DFT results

Within r2SCAN, yttrium-site lanthanum (La_{Y}) (4-fold site) in Si2Y3 in P4/mbm (1 in 18) (remark: doubtful: it includes the strain energy of another functional's geometry) is found to have a substitutional energy of 0.8 eV.